Calculated properties

PBEsol+DMFT gives tetragonal Co8Ir [No. 139] a maximum dynamically screened moment of a d shell in the paramagnetic state of 0.610 μB, a highest instantaneous on-site magnetic moment of the d electrons of 1.589 μB and a quasiparticle mass enhancement factor m*/m_b of 1.941.
PBEsol+DMFT gives a neutral Au antisite on the Ni site in cubic AuNi4S8 [No. 216] (periodic cell with 26 atoms) a maximum dynamically screened moment of a d shell in the paramagnetic state of 0.165 μB and a highest instantaneous on-site magnetic moment of the d electrons of 1.127 μB.
PBEsol+DMFT gives MnPt7Ge2 [I4/mmm] a maximum dynamically screened moment of a d shell in the paramagnetic state of 4.110 μB and a highest instantaneous on-site magnetic moment of the d electrons of 4.196 μB.
PBEsol+DMFT gives a N-for-O substitution in orthorhombic Cl2H2MnO [No. 62] (1 in every 8 substituted) a maximum dynamically screened moment of a d shell in the paramagnetic state of 4.871 μB and a highest instantaneous on-site magnetic moment of the d electrons of 4.883 μB.
PBEsol+DMFT gives tetragonal NbTaZn2 [No. 99] a maximum dynamically screened moment of a d shell in the paramagnetic state of 0.120 μB, a highest instantaneous on-site magnetic moment of the d electrons of 1.758 μB and a quasiparticle mass enhancement factor m*/m_b of 1.051.
PBEsol+DMFT gives a Sn-for-Mo substitution in layered hexagonal MgMoN2 (1 in every 8 substituted) a maximum dynamically screened moment of a d shell in the paramagnetic state of 0.089 μB and a highest instantaneous on-site magnetic moment of the d electrons of 1.681 μB.
PBEsol+DMFT gives tetragonal Fe2MgSc3 [No. 123] a maximum dynamically screened moment of a d shell in the paramagnetic state of 0.411 μB, a highest instantaneous on-site magnetic moment of the d electrons of 1.722 μB and a quasiparticle mass enhancement factor m*/m_b of 1.340.
PBEsol+DMFT predicts that a monoclinic C2NTi8(001) slab [No. 12] (4.5 Å thick film) has a maximum dynamically screened moment of a d shell in the paramagnetic state of 0.278 μB, a highest instantaneous on-site magnetic moment of the d electrons of 1.613 μB and a quasiparticle mass enhancement factor m*/m_b of 1.254.
PBEsol+DMFT predicts that orthorhombic Mg3MnO4 [No. 65] has a maximum dynamically screened moment of a d shell in the paramagnetic state of 4.836 μB and a highest instantaneous on-site magnetic moment of the d electrons of 4.852 μB.
PBEsol+DMFT gives tetragonal IPdTe [No. 131] a maximum dynamically screened moment of a d shell in the paramagnetic state of 0.000 μB, a highest instantaneous on-site magnetic moment of the d electrons of 0.758 μB and a quasiparticle mass enhancement factor m*/m_b of 1.016.
PBEsol+DMFT predicts that monoclinic O5Ru2 [No. 12] has a maximum dynamically screened moment of a d shell in the paramagnetic state of 0.180 μB, a highest instantaneous on-site magnetic moment of the d electrons of 1.669 μB and a quasiparticle mass enhancement factor m*/m_b of 1.212.
PBEsol+DMFT predicts that a neutral missing Mn atom in tetragonal Al2Cu4MnZn [No. 123] (periodic cell with 32 atoms) has a maximum dynamically screened moment of a d shell in the paramagnetic state of 3.115 μB and a highest instantaneous on-site magnetic moment of the d electrons of 3.339 μB.
PBEsol+DMFT gives tetragonal Ni3Pt4Sn [No. 139] a maximum dynamically screened moment of a d shell in the paramagnetic state of 0.405 μB, a highest instantaneous on-site magnetic moment of the d electrons of 1.059 μB and a quasiparticle mass enhancement factor m*/m_b of 1.908.
PBEsol+DMFT gives a tetragonal Co4Ga3Zn(110) slab [No. 123] (6.0 Å thick film) a maximum dynamically screened moment of a d shell in the paramagnetic state of 0.589 μB, a highest instantaneous on-site magnetic moment of the d electrons of 1.452 μB and a quasiparticle mass enhancement factor m*/m_b of 1.933.
PBEsol+DMFT predicts that monoclinic Pt2S3Se5Ti2 [No. 6] has a maximum dynamically screened moment of a d shell in the paramagnetic state of 0.079 μB and a highest instantaneous on-site magnetic moment of the d electrons of 1.467 μB.
PBEsol+DMFT predicts that monoclinic Co6FeHf2 [No. 12] has a maximum dynamically screened moment of a d shell in the paramagnetic state of 1.306 μB, a highest instantaneous on-site magnetic moment of the d electrons of 2.106 μB and a quasiparticle mass enhancement factor m*/m_b of 2.086.
PBEsol+DMFT gives tetragonal C4CoHgN4Se4 [No. 82] a maximum dynamically screened moment of a d shell in the paramagnetic state of 2.745 μB and a highest instantaneous on-site magnetic moment of the d electrons of 2.808 μB.
PBEsol+DMFT gives a tetragonal Co3Cr(100) slab [No. 139] (3.5 Å thick film) a maximum dynamically screened moment of a d shell in the paramagnetic state of 4.415 μB and a highest instantaneous on-site magnetic moment of the d electrons of 4.492 μB.
PBEsol+DMFT predicts that CrMn2Si [Fm-3m] has a maximum dynamically screened moment of a d shell in the paramagnetic state of 0.266 μB, a highest instantaneous on-site magnetic moment of the d electrons of 1.879 μB and a quasiparticle mass enhancement factor m*/m_b of 1.373.
PBEsol+DMFT gives tetragonal Fe8Mn [No. 139] a maximum dynamically screened moment of a d shell in the paramagnetic state of 1.744 μB and a highest instantaneous on-site magnetic moment of the d electrons of 2.586 μB.
PBEsol+DMFT predicts that a tetragonal Ni3Sc2Y(110) slab [No. 123] (4.5 Å thick film) has a maximum dynamically screened moment of a d shell in the paramagnetic state of 0.027 μB, a highest instantaneous on-site magnetic moment of the d electrons of 1.005 μB and a quasiparticle mass enhancement factor m*/m_b of 1.071.
PBEsol+DMFT predicts that a tetragonal NbNiO4(110) slab [No. 109] (9.3 Å thick film) has a maximum dynamically screened moment of a d shell in the paramagnetic state of 0.956 μB and a highest instantaneous on-site magnetic moment of the d electrons of 1.425 μB.
PBEsol+DMFT predicts that a Pt-for-Ga substitution in full-Heusler Co2FeGa (1 in every 8 substituted) has a maximum dynamically screened moment of a d shell in the paramagnetic state of 2.624 μB and a highest instantaneous on-site magnetic moment of the d electrons of 2.822 μB.
PBEsol+DMFT gives a neutral missing O atom (site 2 of 4) in tetragonal HfNb2O9Sr3 [No. 123] (periodic cell with 30 atoms) a maximum dynamically screened moment of a d shell in the paramagnetic state of 0.168 μB and a highest instantaneous on-site magnetic moment of the d electrons of 1.496 μB.